Simulation summary

Formula	Symmetry	Functional	Result
Na2Li2NpO4	C2/m	r²SCAN+U	magnitude of the Li quadrupole coupling constant 0.159 MHz; max. NQR freq. (Li) 0.085 MHz
Sc2HfRu3	P4/mmm	r2SCAN meta-GGA	magnitude of the Hf quadrupole coupling constant 80.0 MHz; max. NQR freq. (Hf) 17.1 MHz
C2H7CuNO6P2	P2_1/c	r²SCAN+rVV10	magnitude of the Cu quadrupole coupling constant 82.4 MHz; max. NQR freq. (Cu) 41.3 MHz
Sc2IrCu	P4/mmm	r2SCAN meta-GGA	magnitude of the Cu quadrupole coupling constant 0.848 MHz; max. NQR freq. (Cu) 0.424 MHz